First-principles data

Q: What does GGA-PBEsol give for InGeP (P3m1) (on the lattice of AlGeP)?
A: The onset energy of strong light absorption (abs. coeff. 10/μm) is 1.984 eV, the reflectance R at λ = 589 nm is 40.24 %, the refractive index at 589 nm is 4.360, the k (589 nm) is 0.672, the refractive index at 193 nm is 1.186 and the k (193 nm) is 2.806.

Q: What does TASK give for Li2TlAsS4 (I-42m) (+1.5% biaxial strain in the (100) plane)?
A: The onset energy of strong light absorption (abs. coeff. 10/μm) is 3.838 eV, the reflectance R at λ = 589 nm is 15.02 %, the refractive index at 589 nm is 2.265, the k (589 nm) is 0.000, the refractive index at 193 nm is 2.366 and the k (193 nm) is 1.268.

Task: estimate the SOGGA11-X result for ScY$_6$GaN$_8$ (P3m1).
Answer: onset energy of strong light absorption (abs. coeff. 10/μm) 4.063 eV, reflectance R at λ = 589 nm 15.72 %, refractive index at 589 nm 2.314, k (589 nm) 0.000, refractive index at 193 nm 2.648 and k (193 nm) 0.919

Q: What does DD-PBE0 give for lutetium phosphate (LuPO$_4$) (I4$_1$/amd) (at the lattice parameters of LuSbO$_4$)?
A: The onset energy of strong light absorption (abs. coeff. 10/μm) is 8.086 eV, the reflectance R at λ = 589 nm is 6.477 %, the refractive index at 589 nm is 1.683, the k (589 nm) is 0.000, the refractive index at 193 nm is 1.887 and the k (193 nm) is 0.000.

Task: estimate the r²SCAN result for Sr$_4$PbSnS$_6$ (C2/m).
Answer: onset energy of strong light absorption (abs. coeff. 10/μm) 2.167 eV, refractive index at 193 nm 1.456 and k (193 nm) 1.262

Task: estimate the r²SCAN result for CsKSeF6 (P312).
Answer: onset energy of strong light absorption (abs. coeff. 10/μm) 4.929 eV, reflectance R at λ = 589 nm 4.924 %, refractive index at 589 nm 1.570, k (589 nm) 0.000, refractive index at 193 nm 1.399 and k (193 nm) 0.000

Q: What does GGA-PBEsol give for PbZn5S4Te2 (R3)?
A: The onset energy of strong light absorption (abs. coeff. 10/μm) is 2.590 eV, the reflectance R at λ = 589 nm is 28.13 %, the refractive index at 589 nm is 3.253, the k (589 nm) is 0.130, the refractive index at 193 nm is 1.699 and the k (193 nm) is 2.200.

Task: estimate the r²SCAN+D3(BJ) result for zinc metastannate (ZnSnO$_3$) (P4/mbm).
Answer: onset energy of strong light absorption (abs. coeff. 10/μm) 3.327 eV, reflectance R at λ = 589 nm 14.45 %, refractive index at 589 nm 2.218, k (589 nm) 0.120, refractive index at 193 nm 2.136 and k (193 nm) 0.624

Task: estimate the SCAN result for cubic antiperovskite Ca$_3$GeO.
Answer: onset energy of strong light absorption (abs. coeff. 10/μm) 1.083 eV, reflectance R at λ = 589 nm 35.49 %, refractive index at 589 nm 3.349, k (589 nm) 1.361, refractive index at 193 nm 1.137 and k (193 nm) 1.436

Task: estimate the MS2 result for CaLa$_2$ZrO$_6$ (R$\bar{3}$).
Answer: onset energy of strong light absorption (abs. coeff. 10/μm) 4.977 eV, reflectance R at λ = 589 nm 13.70 %, refractive index at 589 nm 2.175, k (589 nm) 0.000, refractive index at 193 nm 2.397 and k (193 nm) 1.379

Task: estimate the HSE06 result for chalcopyrite magnesium silicon arsenide (shear strain of +2.25% between the [100] and [001] directions).
Answer: onset energy of strong light absorption (abs. coeff. 10/μm) 3.001 eV, reflectance R at λ = 589 nm 27.19 %, refractive index at 589 nm 3.179, k (589 nm) 0.001, refractive index at 193 nm 1.842 and k (193 nm) 2.539

Task: estimate the TASK result for LiAgAl$_2$Sn$_2$Se$_8$ (Imm2).
Answer: onset energy of strong light absorption (abs. coeff. 10/μm) 3.084 eV, reflectance R at λ = 589 nm 21.24 %, refractive index at 589 nm 2.673, k (589 nm) 0.289, refractive index at 193 nm 2.731 and k (193 nm) 1.910

Q: What does GGA-PBEsol give for CdNb2O6 (C2/m)?
A: The onset energy of strong light absorption (abs. coeff. 10/μm) is 4.123 eV, the reflectance R at λ = 589 nm is 15.76 %, the refractive index at 589 nm is 2.317, the k (589 nm) is 0.000, the refractive index at 193 nm is 1.802 and the k (193 nm) is 1.289.

Task: estimate the GGA-PBEsol result for calcium oxide (CaO) (P6$_3$/mmc).
Answer: onset energy of strong light absorption (abs. coeff. 10/μm) 4.028 eV, reflectance R at λ = 589 nm 12.50 %, refractive index at 589 nm 2.094, k (589 nm) 0.000, refractive index at 193 nm 2.149 and k (193 nm) 1.095
As measured, CaO (cubic, Fm-3m) has a refractive index of 1.837 (293 K).

Task: estimate the GGA-PBEsol result for Cu$_2$CdSiS$_2$Te$_2$ (C2).
Answer: onset energy of strong light absorption (abs. coeff. 10/μm) 1.817 eV, reflectance R at λ = 589 nm 35.52 %, refractive index at 589 nm 3.748, k (589 nm) 0.841, refractive index at 193 nm 1.773 and k (193 nm) 2.083

Q: What does r²SCAN+D3(BJ) give for boron monosulfide (BS) (P$\bar{3}$m1)?
A: The onset energy of strong light absorption (abs. coeff. 10/μm) is 4.033 eV, the reflectance R at λ = 589 nm is 19.87 %, the refractive index at 589 nm is 2.608, the k (589 nm) is 0.000, the refractive index at 193 nm is 3.861 and the k (193 nm) is 0.947.

Task: estimate the r²SCAN result for YAlO2S (P4mm) (-3.6% biaxial strain in the (001) plane).
Answer: onset energy of strong light absorption (abs. coeff. 10/μm) 4.713 eV, reflectance R at λ = 589 nm 13.80 %, refractive index at 589 nm 2.182, k (589 nm) 0.000, refractive index at 193 nm 2.869 and k (193 nm) 0.961

Task: estimate the TASK result for CaHfSe$_3$ (Amm2).
Answer: onset energy of strong light absorption (abs. coeff. 10/μm) 2.304 eV, reflectance R at λ = 589 nm 27.44 %, refractive index at 589 nm 3.174, k (589 nm) 0.274, refractive index at 193 nm 1.769 and k (193 nm) 1.127

Task: estimate the r²SCAN result for Pb$_2$CdSnSe$_4$ (Cmmm).
Answer: onset energy of strong light absorption (abs. coeff. 10/μm) 1.435 eV, reflectance R at λ = 589 nm 48.15 %, k (589 nm) 1.876, refractive index at 193 nm 1.025 and k (193 nm) 1.480

Q: What does HSE06 give for SnGeO$_3$ (P$\bar{3}$1m)?
A: The onset energy of strong light absorption (abs. coeff. 10/μm) is 2.753 eV, the reflectance R at λ = 589 nm is 17.61 %, the refractive index at 589 nm is 2.446, the k (589 nm) is 0.000, the refractive index at 193 nm is 2.219 and the k (193 nm) is 0.940.

Q: What does r²SCAN give for Ge$_2$TeS$_3$ (C2)?
A: The onset energy of strong light absorption (abs. coeff. 10/μm) is 2.490 eV, the reflectance R at λ = 589 nm is 25.78 %, the refractive index at 589 nm is 3.063, the k (589 nm) is 0.016, the refractive index at 193 nm is 1.984 and the k (193 nm) is 1.547.

Task: estimate the GGA-PBEsol result for In$_3$Al$_3$P$_2$As$_4$ (P3m1).
Answer: onset energy of strong light absorption (abs. coeff. 10/μm) 2.009 eV, reflectance R at λ = 589 nm 38.68 %, refractive index at 589 nm 4.188, k (589 nm) 0.634, refractive index at 193 nm 1.093 and k (193 nm) 2.500

Q: What does GGA-PBEsol give for NaCd$_2$InS$_4$ (Fmm2)?
A: The onset energy of strong light absorption (abs. coeff. 10/μm) is 2.728 eV, the reflectance R at λ = 589 nm is 19.81 %, the refractive index at 589 nm is 2.574, the k (589 nm) is 0.259, the refractive index at 193 nm is 2.107 and the k (193 nm) is 1.521.

Q: What does HSE06 give for Ba$_2$CoZnO$_2$S$_2$ (P3m1)?
A: The onset energy of strong light absorption (abs. coeff. 10/μm) is 3.923 eV, the reflectance R at λ = 589 nm is 12.89 %, the refractive index at 589 nm is 2.120, the k (589 nm) is 0.000, the refractive index at 193 nm is 2.514 and the k (193 nm) is 0.927.

Q: What does GW (G0W0 from HSE06) give for PbS$_3$ (P2$_1$/m) (1.5 GPa) (remark: doubtful)?
A: The onset energy of strong light absorption (abs. coeff. 10/μm) is 1.538 eV, the reflectance R at λ = 589 nm is 41.79 %, the refractive index at 589 nm is 3.960, the k (589 nm) is 1.615, the refractive index at 193 nm is 1.773 and the k (193 nm) is 1.812.

Q: What does GGA-PBEsol give for NaLiRaSnSe$_4$ (I$\bar{4}$)?
A: The onset energy of strong light absorption (abs. coeff. 10/μm) is 2.463 eV, the reflectance R at λ = 589 nm is 26.43 %, the refractive index at 589 nm is 3.111, the k (589 nm) is 0.124, the refractive index at 193 nm is 1.698 and the k (193 nm) is 2.007.

Task: estimate the HSE06 result for CaHfPb2O6 (F-43m).
Answer: onset energy of strong light absorption (abs. coeff. 10/μm) 5.016 eV, reflectance R at λ = 589 nm 13.38 %, refractive index at 589 nm 2.154, k (589 nm) 0.000, refractive index at 193 nm 2.170 and k (193 nm) 1.261

Task: estimate the mBEEF result for Sr$_3$MoO$_6$ (C2/m).
Answer: onset energy of strong light absorption (abs. coeff. 10/μm) 3.321 eV, reflectance R at λ = 589 nm 15.31 %, refractive index at 589 nm 2.286, k (589 nm) 0.000, refractive index at 193 nm 1.918 and k (193 nm) 0.072

Q: What does HSE06 give for YbFCl (P4/nmm) (6 GPa)?
A: The onset energy of strong light absorption (abs. coeff. 10/μm) is 8.754 eV, the reflectance R at λ = 589 nm is 7.692 %, the refractive index at 589 nm is 1.768, the k (589 nm) is 0.000, the refractive index at 193 nm is 1.956 and the k (193 nm) is 0.000.

Q: What does MGGAC give for AgH$_2$OCl (Pmma)?
A: The onset energy of strong light absorption (abs. coeff. 10/μm) is 4.783 eV, the reflectance R at λ = 589 nm is 8.114 %, the refractive index at 589 nm is 1.797, the k (589 nm) is 0.000, the refractive index at 193 nm is 1.928 and the k (193 nm) is 0.506.

Q: What does DD-RSH-CAM give for HfO3 (Cmcm)?
A: The onset energy of strong light absorption (abs. coeff. 10/μm) is 10.16 eV, the reflectance R at λ = 589 nm is 7.940 %, the refractive index at 589 nm is 1.785, the k (589 nm) is 0.000, the refractive index at 193 nm is 1.918 and the k (193 nm) is 0.000.

Task: estimate the HSE06 result for Cd$_3$ZnS$_4$ (R$\bar{3}$m) (8 GPa).
Answer: onset energy of strong light absorption (abs. coeff. 10/μm) 3.759 eV, reflectance R at λ = 589 nm 23.46 %, refractive index at 589 nm 2.879, k (589 nm) 0.007, refractive index at 193 nm 1.905 and k (193 nm) 2.559